When tetragonal Rb3PaS8 (rubidium protactinium sulfide) in I-42m, No. 121 is calculated with r²SCAN+rVV10, the hole effective mass m_h* in the (001) plane is 1.6 m₀ and the hole eff. mass (c direction) is 1.6 m₀.